Calculated properties

| Crystal | Symmetry | System | Functional | Remark | Mean electron effective mass [electron masses] | experimental value |
|---|---|---|---|---|---|---|
| TaAg₂AsO₆ | R-3, #148 | - | LDA | - | 0.51 | - |
| HgMg2S2Se | P3m1 | - | PBEsol | - | 0.13 | - |
| AlFe3O6 | R3 | - | PBE | doubtful | 3.58 | - |
| AsIn3O6 | R3 | - | PBE | - | 3.76 | - |
| AlGaSb₂ | Pm, #6 | [010] axis strained uniaxially by -1.6% | PBEsol | - | 0.04 | - |
| cubic BaTiO3 | Pm-3m | +1.8% shear strain between [110] and [001] | LDA | - | 0.55 | BaTiO3 (P4mm): electron mass 6.5 m_e (n-type) |
| Al₃In₂BN₆ | Cm, #8 | - | r2SCAN | - | 0.24 | - |
| Cs2SnBr3I3 | Fmm2 | +4.5% shear strain between [001] and [010] | PBEsol | doubtful: the gap is so narrow that the bands may be inverted | 0.23 | - |
| MnCd₃Te₄ | Pmm2, #25 | - | r2SCAN | - | 0.15 | - |
| GaScO3 | P3m1 | - | PBE | - | 0.32 | - |
| Zn₂SSe | R3m, #160 | - | PBE+D3 | - | 0.14 | - |
| SnSi2Ge3 | Cm | Cm order | r2SCAN | doubtful | 0.09 | - |
| LaHfTaO6 | P312 | - | PBE | doubtful | 1.72 | - |
| Al₄In₃P₃As₄ | R3m, #160 | - | PBE+D3(BJ) | - | 0.09 | - |
| In₂BaTe₄ | - | 2D sheet | LDA | - | 0.29 | - |
| HfO₂ | P4₂/nmc, #137 | - | SCAN | - | 0.88 | - |